Computed values

Crystal; Symmetry; Functional; Remark; HfWO₄–ZrWO₄ mixing energy (I-4m2 endmembers as reference) [meV atom⁻¹]
HfZrW₂O₈; C222; r2SCAN meta-GGA; doubtful: it includes the strain energy of another functional's geometry; -5.683